Within PBEsol, GaSbAl2N2As2 (space group P3m1) (1 + 1 superlattice) is found to have a ΔHf of -0.07 eV/atom. FeZnLi4O4 (space group P-3m1) (periodic 1/1 multilayer) was studied in r2SCAN+rVV10, where its DOS within ~0.4 eV of EF equals 0.151 states/eV per atom, its spin polarisation of the electronic states near the Fermi level equals -100 % and its maximum local spin moment equals 3.624 μ_B. Within PBEsol, AuCuPd (space group P2/m) (1 + 1 superlattice) is found to have an average distance d_avg from Pd to the 12 nearest atoms of 2.750 Å and an average distance d_avg from Cu to the 12 nearest atoms of 2.735 Å. Within MS2, a freestanding sheet of MoS2 is found to have an E_vac − E_VBM of 6.06 eV.